Simulation summary

When TiNiAl2 (P4/mmm, tetragonal) is calculated with HSEsol, the near-Fermi-level density of states (DOS, window half-width ≈ 0.2 eV) is 0.323 states/eV per atom and the average band velocity magnitude at EF is 5.633 10⁵ m/s.

We ran PBEsol on Sc2Ru3In (Cmmm, orthorhombic) and found that its near-Fermi-level density of states (DOS, window half-width ≈ 0.2 eV) is 0.982 states/eV per atom, its VRH shear modulus G is 70.42 GPa, its Hill Young's modulus EH is 185.3 GPa, its directionally averaged bare plasma frequency is 4.979 eV, its product of resistivity and electron mean free path, averaged over directions is 8.923 10⁻¹⁶ Ω m² and its νH is 0.316.

We ran optB88-vdW on NbZn2Ga (P4/mmm) and found that its near-Fermi-level density of states (DOS, window half-width ≈ 0.2 eV) is 0.214 states/eV per atom and its average band velocity magnitude at EF is 7.296 10⁵ m/s.

When B2 VRu (Pm-3m) (+3% biaxial strain in the (110) plane, other dimensions held) is calculated with r²SCAN+D3(BJ)-ATM, the near-Fermi-level density of states (DOS, window half-width ≈ 0.2 eV) is 1.702 states/eV per atom, the average band velocity magnitude at EF is 2.867 10⁵ m/s, the elastic strain energy is 42.54 meV per atom and the average in-plane stress (tensile positive) is 15.64 GPa.

We ran PBEsol on TaGa (Cmcm, orthorhombic) and found that its near-Fermi-level density of states (DOS, window half-width ≈ 0.2 eV) is 0.227 states/eV per atom, its average band velocity magnitude at EF is 4.998 10⁵ m/s, its directionally averaged bare plasma frequency is 3.446 eV and its product of resistivity and electron mean free path, averaged over directions is 25.51 10⁻¹⁶ Ω m².

When Pd3Cu2Ge (Cmmm, orthorhombic) is calculated with LDA, the near-Fermi-level density of states (DOS, window half-width ≈ 0.2 eV) is 0.277 states/eV per atom.

We ran r²SCAN+D3(BJ)-ATM on Y2IrRh (Fm-3m, cubic) and found that its near-Fermi-level density of states (DOS, window half-width ≈ 0.2 eV) is 0.393 states/eV per atom and its average band velocity magnitude at EF is 4.859 10⁵ m/s.

When CaCu2Si (R-3m, rhombohedral) is calculated with HSE12s, the near-Fermi-level density of states (DOS, window half-width ≈ 0.2 eV) is 0.236 states/eV per atom and the average band velocity magnitude at EF is 8.013 10⁵ m/s.

We ran optB88-vdW on Ca2Rh (I4/mmm) and found that its near-Fermi-level density of states (DOS, window half-width ≈ 0.2 eV) is 0.551 states/eV per atom, its average band velocity magnitude at EF is 5.452 10⁵ m/s, its directionally averaged bare plasma frequency is 4.629 eV, its ab-plane unscreened plasma frequency is 4.577 eV, its c-axis Drude plasma frequency is 4.732 eV and its product of resistivity and electron mean free path, averaged over directions is 15.34 10⁻¹⁶ Ω m².

We ran PBEsol on MgZrIrCo (F-43m) and found that its near-Fermi-level density of states (DOS, window half-width ≈ 0.2 eV) is 0.343 states/eV per atom, its average band velocity magnitude at EF is 3.382 10⁵ m/s, its VRH shear modulus G is 74.67 GPa, its Hill Young's modulus EH is 195.2 GPa, its elastic tensor component C11 is 243.1 GPa and its elastic tensor component C12 is 131.6 GPa.

When Zr4C3O (Cmmm, orthorhombic) is calculated with r²SCAN+rVV10, the near-Fermi-level density of states (DOS, window half-width ≈ 0.2 eV) is 0.232 states/eV per atom.

We ran r2SCAN on TaSi (I41md, tetragonal) and found that its near-Fermi-level density of states (DOS, window half-width ≈ 0.2 eV) is 0.785 states/eV per atom and its average band velocity magnitude at EF is 2.480 10⁵ m/s.